Computed values

a Ge dangling bond (backed by two Ge and one O) with Sb in place of the Ge near the interface of GeO2 on Ge(001), 0.8 Å into the Ge from interface 1 by HSE06 hybrid DFT (remark: one site in one model; not checked against measurements) → passivation reaction energy (negative if exothermic) exchanging atoms with rhombohedral Sb and Ge (Fermi level at mid-gap of Ge) -0.37 eV